B-Ta<sub>2</sub>O<sub>5</sub>(2 0 -1) surface (#15), outermost layer O, subsurface O (out of 3 O), Ta, O, 2 O (out of 3 O) and Ta, from the bulk band edges / r2SCAN / E<sub>vac</sub> − E<sub>CBM</sub>: 6.0 eV; vs experiment: Ta2O5 (phase not stated): electron affinity = 3.3 eV
monoclinic AgGaTeS(0 1 0) surface (#9), outermost layer GaS, subsurface Te, from the bulk band edges / r2SCAN+rVV10 / E<sub>vac</sub> − E<sub>CBM</sub>: 4.4 eV
cotunnite-type BaBrCl(0 0 1) surface, outermost layer Cl, subsurface Ba, from the bulk band edges / r2SCAN+rVV10 / E<sub>vac</sub> − E<sub>CBM</sub>: 1.2 eV
monoclinic CaSnSiO<sub>5</sub>(1 1 -2) surface (#15), outermost layer O, subsurface O and O, from the bulk band edges / r2SCAN / E<sub>vac</sub> − E<sub>CBM</sub>: 4.3 eV
orthorhombic Y2Mo3O12 (Pbcn), (011) surface, ending in O (out of 3 O) over O, MoO, O, O, O, 2 O (out of 3 O) and O, from the bulk band edges / HSE06 / E<sub>vac</sub> − E<sub>CBM</sub>: 3.9 eV
TiVO4 (C2/m), (110) surface, ending in O over O and V, from the bulk band edges / HSE06 / E<sub>vac</sub> − E<sub>CBM</sub>: 4.3 eV
cubic Rb<sub>2</sub>NaMoF<sub>6</sub>(1 1 0) surface (#225), outermost layer 2 F, subsurface Rb<sub>2</sub>NaMoF<sub>2</sub>, from the bulk band edges / r2SCAN+U / E<sub>vac</sub> − E<sub>CBM</sub>: 1.2 eV
tetragonal BaPr<sub>2</sub>MnS<sub>5</sub>(0 0 1) surface (#140), outermost layer half a layer of S, subsurface Pr<sub>2</sub>S, from the bulk band edges / r2SCAN (remark: 4f levels left out) / E<sub>vac</sub> − E<sub>CBM</sub>: 4.7 eV
monoclinic La<sub>2</sub>Si<sub>3</sub>O<sub>9</sub>(0 0 1) surface (#12), outermost layer half a layer of O, subsurface 2 O and Si, from the bulk band edges / HSE06 / E<sub>vac</sub> − E<sub>CBM</sub>: 1.3 eV
triclinic CuSnF<sub>6</sub>(0 3 2) surface (#2), outermost layer 3 F, subsurface CuSn, from the bulk band edges / r2SCAN / E<sub>vac</sub> − E<sub>CBM</sub>: 7.2 eV
orthorhombic SrPdO<sub>3</sub>(1 1 1) surface (#20), outermost layer SrO<sub>2</sub>, subsurface Pd, from the bulk band edges / HSE06 / E<sub>vac</sub> − E<sub>CBM</sub>: 3.8 eV
Cu2InAlSe3S (P1), (01-1) surface, ending in Cu over S, from the bulk band edges / r2SCAN / E<sub>vac</sub> − E<sub>CBM</sub>: 4.5 eV